DFT results

* Pt₂AuCu (P4mm, no. 99): EAM (force field) elastic tensor component C44 71.66 GPa, Poisson's ratio ν_H in the Hill approximation 0.376, polycrystalline longitudinal sound velocity 3.809 km s⁻¹, speed of sound (shear waves, polycrystal) 1.696 km s⁻¹, Debye temperature from elastic constants 233.3 K
* Cs₂H₂S (C2/c, no. 15): DFT-PBEsol Debye temperature from elastic constants 155.5 K
* LiFeHf₂O₆ (R3, no. 146): r2SCAN+rVV10 hole eff. mass (directional harmonic avg.) 3.038 mₑ, maximum atom-resolved spin moment 4.064 μ_B
* VIr₃ (Pm3̄m, no. 221), ε = +3% along [001], all other strain components zero: optB88-vdW (remark: without LO-TO splitting) maximum zone-center phonon frequency (no LO-TO splitting) 168 cm⁻¹
* B₅P₂AsBi₂ (C2, no. 5), pressure: 10 GPa: r2SCAN+D3(BJ) calculated minimum direct energy gap 1.692 eV
* Mg3CdO4 (P-43m): PBEsol on HSE06 bands + spin-orbit coupling orientation-averaged electron mobility at 300 K 170.1 cm² V⁻¹ s⁻¹
* NbIr7 (Fm-3m): DFT-r2SCAN formation energy from the elements -0.29 eV atom⁻¹
* NaAgCdPbO4 (I-4): DFT-PBEsol mean density of states in a window of roughly ±0.4 eV centred on E_F 0.519 states/eV per atom, Voigt–Reuss–Hill shear modulus 6.56 GPa, VRH Young's modulus 19.11 GPa, highest zone-center phonon frequency of the computed cell 512.9 cm⁻¹, formation energy referenced to the I4̄2m phases of Ag₂CdPbO₄ and Na₂CdPbO₄ -2.522 meV per atom, Poisson's ratio ν_H in the Hill approximation 0.456
* NaLiLaYTe₄ (P2/m, no. 10): DFT-PBEsol (remark: doubtful) electron effective mass m* 0.42 mₑ
* HfGeSe₄ (I4₁/a, no. 88), ε = +2.4% along [100], all other strain components zero: SevenNet-0 (machine-learned potential) lowest zone-center optical phonon frequency (negative if imaginary) 56.37 cm⁻¹
* HfZr₃CN₃ (Pm3̄m, no. 221): PET-OMAD-S (machine-learned potential) (remark: without LO-TO splitting) maximum zone-center phonon frequency (no LO-TO splitting) 560 cm⁻¹
* MgHfF₆ (Fm3̄m, no. 225): TM (remark: doubtful) hole eff. mass (directional harmonic avg.) 3.281 mₑ